At the PBE+D3(BJ) level, demicheleite-(I) (bismuth sulfoiodide) in Pnma, No. 62 (uniaxial [010] strain of +1.5%) shows a wavenumber of the lowest-lying optical phonon at the Brillouin zone centre (negative if imaginary) of 26.38 cm⁻¹, a mean electronic dielectric constant ε_∞ of 10.48 and a n_avg (long-wavelength limit, mean over directions) of 3.237. At the PET-MAD-S 1.6 (machine-learned potential) level, V3PdCu3In in P4mm shows a wavenumber of the lowest-lying optical phonon at the Brillouin zone centre (negative if imaginary) of 106.0 cm⁻¹. According to SevenNet-l3i5 (machine-learned potential), fluorite-type nickel disilicide has a wavenumber of the lowest-lying optical phonon at the Brillouin zone centre (negative if imaginary) of 262.9 cm⁻¹. At the PET-MAD-S 1.6+D3(BJ) (machine-learned potential) level, Bi2Sb2Se3Te3 in Cm, No. 8 shows a wavenumber of the lowest-lying optical phonon at the Brillouin zone centre (negative if imaginary) of 38.21 cm⁻¹. According to DFT (PBEsol), Hf2Au in I4/mmm, No. 139 ((001) plane strained biaxially by +1.5%, remaining dimensions unchanged) has a wavenumber of the lowest-lying optical phonon at the Brillouin zone centre (negative if imaginary) of 74.15 cm⁻¹. According to DFT (PBEsol), zirconium germanate in P-4m2, No. 115 has a wavenumber of the lowest-lying optical phonon at the Brillouin zone centre (negative if imaginary) of -76.32 cm⁻¹. According to MACE-MPA-0 (machine-learned potential), In4SbAs3 in P-43m has a wavenumber of the lowest-lying optical phonon at the Brillouin zone centre (negative if imaginary) of 47.81 cm⁻¹. According to DFT (PBE), delta′-NbN in P63/mmc (+1.6% uniaxial strain along [0001]) has a wavenumber of the lowest-lying optical phonon at the Brillouin zone centre (negative if imaginary) of 165.2 cm⁻¹. At the DFT (PBE) level, a nanosheet of MoSSe shows a wavenumber of the lowest-lying optical phonon at the Brillouin zone centre (negative if imaginary) of 200.4 cm⁻¹. At the PET-OMat-S (machine-learned potential) level, HfWN2 in P3m1, No. 156 shows a wavenumber of the lowest-lying optical phonon at the Brillouin zone centre (negative if imaginary) of 92.46 cm⁻¹. According to CHGNet 0.3.0 (machine-learned potential), Al2AsSb in R3m, No. 160 ((11-20)-plane biaxial strain: -1%) has a wavenumber of the lowest-lying optical phonon at the Brillouin zone centre (negative if imaginary) of 29.91 cm⁻¹. At the DFT (PBEsol) level, hcp scandium (at 6 gigapascals) shows a wavenumber of the lowest-lying optical phonon at the Brillouin zone centre (negative if imaginary) of 143.9 cm⁻¹. At the DFT (PBE) level, ScGaO3 in R32, No. 155 ((0001) plane strained biaxially by +2.4%, remaining dimensions unchanged) shows a wavenumber of the lowest-lying optical phonon at the Brillouin zone centre (negative if imaginary) of 136.5 cm⁻¹. At the PET-OMAD-S (machine-learned potential) level, GaB2N2Sb in Cm, No. 8 shows a wavenumber of the lowest-lying optical phonon at the Brillouin zone centre (negative if imaginary) of 77.92 cm⁻¹. At the DFT (PBE) level, ScBiO2Te in I4mm, No. 107 ((110)-plane biaxial strain: -3%) shows a wavenumber of the lowest-lying optical phonon at the Brillouin zone centre (negative if imaginary) of 41.70 cm⁻¹. According to PET-OMAD-S (machine-learned potential), GaBP2 in R3m has a wavenumber of the lowest-lying optical phonon at the Brillouin zone centre (negative if imaginary) of 114.5 cm⁻¹.